{"compound": "silver incorporated on the silicon sublattice at the [1-10]-axis (112) symmetric tilt grain boundary of C11b-phase MoSi2", "system": "solute concentration per unit boundary area: 1.22 nm⁻²", "method": "r2SCAN", "shortest Ag–Si interatomic distance [Å]": 2.38, "shortest Ag–Mo interatomic distance [Å]": 2.68, "Bader partial charge on the Ag solute [e]": -0.28, "grain boundary expansion relative to the clean boundary, measured along the boundary normal [Å]": 0.02}